Q: What does GGA-PBEsol give for Al1 As4 Ga1 In1 V1 (Pm)?
A: The incompressibility is 66 GPa.

Q: What does r²SCAN give for F2 O1 Se1 Y2 (R-3m)?
A: The effective mass of electrons is 1.07 m₀.

Task: estimate the GGA-PBEsol result for lithium hexafluorotantalate (LiTaF6) (Fm-3m).
Answer: lowest zone-center optical phonon frequency (negative if imaginary) -30.24 1/cm

Task: estimate the PBEsol+D3(BJ) result for Al3 As8 B2 Ga3 (R3m) (at the lattice parameters of Ga3Al3B2P8).
Answer: calculated minimum vertical band gap 0.414 eV

Q: What does r²SCAN give for Mg1 Se2 Te3 Zn4 (I-4m2) ([001] axis strained uniaxially by +2.4%)?
A: The energy relative to the unstrained structure is 2.005 meV/atom and the σ (uniaxial, tension positive) is 1.023 GPa.

Task: estimate the r²SCAN result for Co1 Nb1 Ti4 (P4/mmm) (sheared by +6.75% between the [001] and [100] axes).
Answer: magnetization M 0.07 Bohr magnetons per atom

Q: What does TM give for V1 Zn1 Zr2 (P4/mmm) (at the lattice parameters of Ti2VZn)?
A: The DOS near EF (about ±0.2 eV) is 1.052 states/eV per atom and the Fermi velocity averaged over the Fermi surface is 3.244 10⁵ m/s.

Task: estimate the r2SCAN+SOC result for Ga1 Ru1 Zn1 (Cmcm).
Answer: ΔHf -0.18 eV/atom